First-principles data

La3Mg2 (I4/mmm) / r2SCAN meta-GGA (remark: the magnetic order is undecided) / magnetic moment 0.00 μB/atom
ZrTi2 (P6/mmm) / r2SCAN meta-GGA / magnetic moment 0.00 μB/atom